Task: estimate the r²SCAN result for monoclinic LiAc2IrO6 in P21/c, no. 14.
Answer: ρλ figure of merit along the worst transport axis 443 ×10⁻¹⁶ Ω m² and spin polarization P of the electric current -100 %

Task: estimate the r2SCAN+rVV10 result for tetragonal Y5SbTe4 in I4/mmm, no. 139.
Answer: ρλ figure of merit along the worst transport axis 68.0 ×10⁻¹⁶ Ω m²